We ran HSE06 on the (100) facet of La2Sc2Sb2P (space group I4/mmm, no. 139) (7.2 Å thick film) and found that its theoretical band gap is 0.00 eV. We ran r2SCAN+SOC on intermetallic NbW6Mo (space group Cmmm, no. 65) and found that its density of states within about 0.4 eV of the Fermi level is 0.375 states/eV per atom. When CsRb3Cd4O2Se4 (space group P1, no. 1) is calculated with HSE06, the energy of formation is -1.08 eV per atom. When α-Sr2CrO4 (space group I4/mmm) is calculated with r2SCAN+rVV10, the density of states within about 0.2 eV of the Fermi level is 0.416 states/eV per atom, the spin polarisation near the Fermi level is 100 % and the largest spin moment on one atom is 1.991 μB. When the (100) facet of Cd4ZnS4Se (space group Imm2, no. 44) (8.1 Å thick film) is calculated with PBEsol, the theoretical smallest direct gap is 1.530 eV. We ran PBEsol on the (11-20) facet of indium vanadium selenide InVSe2 (space group P-6m2, no. 187) (8.2 Å thick film) and found that its surface energy is 0.96 J/m². We ran r2SCAN on thallium incorporated on the cadmium sublattice (Tl_Cd) in ordered Mg0.75Cd0.25S (space group P-43m, no. 215) (1 out of 8) and found that its lattice constant a is 5.730 Å, its mean distance from the doped site to its 4 nearest neighbours is 2.731 Å and its change in volume per atom is 0.852 %. When CaMgAgInSe4 (space group I-4, no. 82) is calculated with PBEsol, the mean electron mass is 0.16 electron masses.